reaction Ir(cyclo[CCH2CH2CHCHCH2CH2CH])(MeCp)* → Ir(MeCp)* + cyclo[CCH2CH2CHCHCH2CH2CH]* on Ir(111) by harmonic transition-state theory on rev-vdW-DF2 (remark: this method missed its lab check on barriers; an adsorbate's ring lies on the surface, and has nearly left its metal; only an estimate, as no saddle converged) → base-10 logarithm of the forward reaction rate constant in s⁻¹ at 200 °C -4.5, base-10 logarithm of the forward reaction rate constant in s⁻¹ at 300 °C -1.2, base-10 logarithm of the forward reaction rate constant in s⁻¹ at 400 °C 1.1
CH3OH* → CH3* + OH* on the Si-terminated HfSi(210) surface (b < c < a) by harmonic transition-state theory on optB88-vdW//rev-vdW-DF2 (remark: the same calculation in rev-vdW-DF2 missed its lab check on barriers) → base-10 logarithm of the forward reaction rate constant in s⁻¹ at 200 °C 2.4, base-10 logarithm of the forward reaction rate constant in s⁻¹ at 300 °C 4.5, base-10 logarithm of the forward reaction rate constant in s⁻¹ at 400 °C 6.0, log10 of the reverse reaction rate per site in s⁻¹ at unit coverages and 300 °C -3.6, reactive sticking coefficient at 300 °C (log10) -1.7
the reaction Si(CH3)(N(C(CH3)(NCH3))(CH3))* → Me-amd* + SiCH3* on Co(0001), Me-amd: N,N'-dimethylacetamidinate by harmonic transition-state theory on rev-vdW-DF2 (remark: this method missed its lab check on barriers) → base-10 logarithm of the forward reaction rate constant in s⁻¹ at 200 °C 11.1, base-10 logarithm of the forward reaction rate constant in s⁻¹ at 300 °C 11.5, base-10 logarithm of the forward reaction rate constant in s⁻¹ at 400 °C 11.7, log10 of the reverse reaction rate per site in s⁻¹ at unit coverages and 300 °C 9.0
reaction Al(CH3)2Cl* → Al(CH3)Cl* + CH3* on Al/Ni-terminated NiAl(110) precovered with 3.7 (Cp) per nm², periodic surface cell of 1.64 square nanometres by harmonic transition-state theory on RPBE//rev-vdW-DF2 (remark: may be too fast, as any rise to the separated fragments isn't counted) → base-10 logarithm of the forward reaction rate constant in s⁻¹ at 200 °C -6.5, base-10 logarithm of the forward reaction rate constant in s⁻¹ at 300 °C -3.5, base-10 logarithm of the forward reaction rate constant in s⁻¹ at 400 °C -1.4, log₁₀ of the reaction probability per gas-surface collision at 300 °C, without blocking by the layer -22.1
the reaction SiH3N(CH3)2* → N(CH3)2* + SiH3* on Mo/Si-terminated tetragonal MoSi2(110) by harmonic transition-state theory on RPBE//rev-vdW-DF2 → base-10 logarithm of the forward reaction rate constant in s⁻¹ at 200 °C 4.4, base-10 logarithm of the forward reaction rate constant in s⁻¹ at 300 °C 5.8, base-10 logarithm of the forward reaction rate constant in s⁻¹ at 400 °C 6.8, log10 of the reverse reaction rate per site in s⁻¹ at unit coverages and 300 °C 5.1, reactive sticking coefficient at 300 °C (log10) -7.9
the reaction RhCp(CO)* → Rh(Cp)* + CO* on Rh(100) by harmonic transition-state theory on rev-vdW-DF2 (remark: this method missed its lab check on barriers; a ligand is bound by another atom than usual; an adsorbate's ring lies on the surface, and has nearly left its metal) → base-10 logarithm of the forward reaction rate constant in s⁻¹ at 200 °C 11.9, base-10 logarithm of the forward reaction rate constant in s⁻¹ at 300 °C 12.1, base-10 logarithm of the forward reaction rate constant in s⁻¹ at 400 °C 12.2
reaction RuCl4* + Si* → RuCl3* + SiCl* on Ru/Si-terminated CsCl-type RuSi(110) precovered with 14.4 Si per nm², periodic surface cell of 0.97 square nanometres by harmonic transition-state theory on optB88-vdW//rev-vdW-DF2 (remark: the same calculation in rev-vdW-DF2 missed its lab check on clean surfaces' barriers; the surface itself rearranges; an adsorbed state may be short-lived; only an estimate, as no saddle converged) → log10 of the forward rate constant in s⁻¹ at 200 °C, per site at unit coverages -18.0, log10 of the forward rate constant in s⁻¹ at 300 °C, per site at unit coverages -12.3, log10 of the forward rate constant in s⁻¹ at 400 °C, per site at unit coverages -8.4
reaction Ru(CH2CHCH2)2(cod)* → Ru(CH2CHCH2)(CH2CHCH)(cod)* + H* on Ru(0001) precovered with 1.9 CH2CHCH2 per nm², 1.59 nm² cell, cod: 1,5-cyclooctadiene by harmonic transition-state theory on optB88-vdW//rev-vdW-DF2 (remark: the same calculation in rev-vdW-DF2 missed its lab check on clean surfaces' barriers; may be too fast, as any rise to the separated fragments isn't counted) → base-10 logarithm of the forward reaction rate constant in s⁻¹ at 200 °C 11.3, base-10 logarithm of the forward reaction rate constant in s⁻¹ at 300 °C 11.6, base-10 logarithm of the forward reaction rate constant in s⁻¹ at 400 °C 11.8
the reaction SiHCl3* → SiCl3* + H* on Si-terminated tetragonal WSi2(112) precovered with 6.4 Br per nm², 1.24 nm² cell by harmonic transition-state theory on RPBE//rev-vdW-DF2 (remark: the surface itself rearranges; the layer has a lower arrangement that the search missed; the barrier may be too high, as the path starts above the reactants' lowest state; the layer rearranges into a higher form than its reference, and a lower one may exist; may be too fast, as any rise to the separated fragments isn't counted; the reactant is unbound in this method, so this means little) → base-10 logarithm of the forward reaction rate constant in s⁻¹ at 200 °C -15.1, base-10 logarithm of the forward reaction rate constant in s⁻¹ at 300 °C -10.4, base-10 logarithm of the forward reaction rate constant in s⁻¹ at 400 °C -7.1
the reaction SiHI2* → SiHI* + I* on Co/Si-terminated CoSi2(110) by harmonic transition-state theory on r2SCAN+rVV10//rev-vdW-DF2 (remark: the same calculation in rev-vdW-DF2 missed its lab check on barriers) → base-10 logarithm of the forward reaction rate constant in s⁻¹ at 200 °C 12.1, base-10 logarithm of the forward reaction rate constant in s⁻¹ at 300 °C 12.2, base-10 logarithm of the forward reaction rate constant in s⁻¹ at 400 °C 12.2, log10 of the reverse reaction rate per site in s⁻¹ at unit coverages and 300 °C 8.6
dissociation of adsorbed TiF2 into adsorbed TiF and F on the C-covered, Al-terminated Al3Ti(110) surface (10.7 C nm⁻²), periodic surface cell of 1.4 square nanometres by harmonic transition-state theory on optB88-vdW//rev-vdW-DF2 (remark: the same calculation in rev-vdW-DF2 missed its lab check on clean surfaces' barriers; the surface itself rearranges; the layer rearranges into a lower form than its reference; an adsorbed state may be short-lived; the layer has a lower arrangement that the search missed; the saddle has no imaginary mode on a rigid slab; counts from the reactant's rearranged layer; the top may be too high, as its layer is in a higher form than the reactant's; may include a further rebuilding of the surface; the saddle is mainly another motion than the bond's breaking) → base-10 logarithm of the forward reaction rate constant in s⁻¹ at 200 °C 5.7, base-10 logarithm of the forward reaction rate constant in s⁻¹ at 300 °C 7.0, base-10 logarithm of the forward reaction rate constant in s⁻¹ at 400 °C 7.9
the reaction cyclo[CCHCHCHCH]* → cyclo[CCCHCHCH]* + H* on Hf/N-terminated HfN(100) by harmonic transition-state theory on optB88-vdW//rev-vdW-DF2 (remark: the same calculation in rev-vdW-DF2 missed its lab check on barriers) → base-10 logarithm of the forward reaction rate constant in s⁻¹ at 200 °C -4.5, base-10 logarithm of the forward reaction rate constant in s⁻¹ at 300 °C -1.5, base-10 logarithm of the forward reaction rate constant in s⁻¹ at 400 °C 0.6, log10 of the reverse reaction rate per site in s⁻¹ at unit coverages and 300 °C 3.2
hydrogen transfer from cyclo[C(CH3)N(CH3)SiHN(CH3)]* to the Ni/Si-terminated NiSi(010) surface (axes b < a < c), giving cyclo[C(CH3)N(CH3)SiN(CH3)]* + H* by harmonic transition-state theory on r2SCAN+rVV10//rev-vdW-DF2 (remark: the same calculation in rev-vdW-DF2 missed its lab check on barriers) → base-10 logarithm of the forward reaction rate constant in s⁻¹ at 200 °C 3.9, base-10 logarithm of the forward reaction rate constant in s⁻¹ at 300 °C 5.6, base-10 logarithm of the forward reaction rate constant in s⁻¹ at 400 °C 6.7, log10 of the reverse reaction rate per site in s⁻¹ at unit coverages and 300 °C 6.1
reaction SiH2I2* → SiH2I* + I* on Si-terminated MnP-type RhSi(011) (axes b < a < c) precovered with 4.4 CH2CHCH2 per nm², periodic surface cell of 1.58 square nanometres by harmonic transition-state theory on RPBE//rev-vdW-DF2 (remark: the layer rearranges into a higher form than its reference, and a lower one may exist; a lower path may have been missed; the saddle is mainly another motion than the bond's breaking; the reactant is unbound in this method, so this means little) → base-10 logarithm of the forward reaction rate constant in s⁻¹ at 200 °C -24.9, base-10 logarithm of the forward reaction rate constant in s⁻¹ at 300 °C -18.4, base-10 logarithm of the forward reaction rate constant in s⁻¹ at 400 °C -13.8
cyclo[C(CHCH2)CHCHCHCH]_ads → cyclo[C(CHCH)CHCHCHCH]_ads + H_ads at the Al/Ru-terminated RuAl(110) surface by harmonic transition-state theory on optB88-vdW//rev-vdW-DF2 (remark: the same calculation in rev-vdW-DF2 missed its lab check on barriers) → base-10 logarithm of the forward reaction rate constant in s⁻¹ at 200 °C 11.2, base-10 logarithm of the forward reaction rate constant in s⁻¹ at 300 °C 11.5, base-10 logarithm of the forward reaction rate constant in s⁻¹ at 400 °C 11.8, log10 of the reverse reaction rate per site in s⁻¹ at unit coverages and 300 °C 8.7
reaction Ti(N(CH3)2)3(Cp)* → Ti(N(CH3)2)3* + (Cp)* on Si/Ti-terminated C54-TiSi2(131) (axes a < b < c) by harmonic transition-state theory on optB88-vdW//rev-vdW-DF2 (remark: the same calculation in rev-vdW-DF2 missed its lab check on barriers; an adsorbate's ring lies on the surface, and has nearly left its metal) → base-10 logarithm of the forward reaction rate constant in s⁻¹ at 200 °C 10.6, base-10 logarithm of the forward reaction rate constant in s⁻¹ at 300 °C 10.9, base-10 logarithm of the forward reaction rate constant in s⁻¹ at 400 °C 11.1